Simulation summary

According to HSE06, Zr replacing Ta (Zr_{Ta}) in Al6 Ta1 V1 [P4/mmm] (1 in every 4 substituted) has a DOS within ~0.4 eV of E_F of 0.161 states/eV per atom.
At the SCAN+rVV10 level, S3 Te1 V1 W1 [P3m1] shows a DOS within ~0.4 eV of E_F of 0.220 states/eV per atom, a spin polarization near the Fermi level of -5.39 % and a max. atomic spin moment m_s of 1.191 Bohr magnetons.
According to rev-vdW-DF2, ordered La4As2.5P0.5 [I-4] has a DOS within ~0.4 eV of E_F of 0.820 states/eV per atom.
According to OFR2, Mg replacing Li (MgLi) in Ir1 Li1 O6 Pb2 [R3] (1 in every 4 substituted) has a DOS within ~0.4 eV of E_F of 0.393 states/eV per atom.
At the r²SCAN level, Ba replacing Sr (BaSr) (next to 12 Al, 3 Ca and 1 Sr) in ordered Sr0.75Ca0.25Al2 [R3m] (1 in every 12 substituted) shows a DOS within ~0.4 eV of E_F of 0.503 states/eV per atom.
According to r²SCAN, a neutral Ti vacancy (VTi) (site 2 of 2) in ordered TiCoNiGa0.5Al0.5 [P-4m2] (simulation box of 32 atoms) has a DOS within ~0.4 eV of E_F of 0.351 states/eV per atom, a spin polarization near the Fermi level of 58.46 %, a cell spin magnetic moment of 12 Bohr magnetons and a max. atomic spin moment m_s of 1.365 Bohr magnetons.
At the PBEsol level, a neutral S vacancy (VS) (site 4 of 4) in Bi5 S7 [C2/m] (simulation box of 36 atoms) shows a DOS within ~0.4 eV of E_F of 0.114 states/eV per atom.
According to PBEsol, Pb replacing Sb (PbSb) (site 2 of 2) in La8 Sb5 Te1 [I-4] (1 in every 10 substituted) has a DOS within ~0.4 eV of E_F of 0.913 states/eV per atom.